Computed values

With the study of adsorption in BEEF-vdW (on RPBE's structures), we obtain for a (001)-oriented surface of Mg₅Zr₃ (P4/mmm, #123) a σ_BEEF-vdW(ΔE_ads(O)) of 0.55 eV.